1L CuInP$_{2}$S$_{6}$ (CuInP$_{2}$S$_{6}$ structure type), at -4% biaxial strain, relaxed from a polar start, dipole pointing up by DFT (LDA) (remark: not checked against measurements) → lattice constant 5.746 Å, thickness between its outer atomic planes 3.41 Å, out-of-plane 2D polarization (positive upward) 3.590 pC/m, electrostatic potential step (vacuum above minus below) 0.406 V, mean in-plane 2D stress (positive if tensile) -5.36 N/m